Calculated properties

We ran RPBE-D3//r2SCAN+rVV10 on ZrCl4 on the (001) face of fluorinated monoclinic HfO2 with 7.6 bridging F/nm² (intact molecule, surface coverage 0.95 nm^-2) (remark: not checked against measurements; one of several forms of this termination; the surface is metastable, as it has a lower form) and found that its adsorption energy (negative if bound) is -1.71 eV. When GaMe3 adsorbed on Si(111), with one H on each top Si atom (intact molecule, surface coverage 0.87 nm^-2) is calculated with rev-vdW-DF2//r2SCAN+rVV10 (remark: not checked against measurements), the adsorption energy (negative if bound) is -0.38 eV. We ran HSE06-D3//r2SCAN+rVV10 on hexafluorobutadiene adsorbed on α-cristobalite SiO2(101) with 2.4 OSiMe3 and 2.4 OH per nm² (intact molecule, surface coverage 0.61 nm^-2) (remark: not checked against measurements; one of several forms of this termination; at best metastable, as a reacted form is lower in r2SCAN+rVV10) and found that its adsorption energy (negative if bound) is -0.40 eV. When tBuCOOH adsorbed on hydroxylated α-Al2O3(0001), with 15.3 bridging OH per nm² (intact molecule, surface coverage 0.73 nm^-2) is calculated with ωB97M-V//r2SCAN+rVV10 (remark: not checked against measurements), the adsorption energy (negative if bound) is -1.05 eV.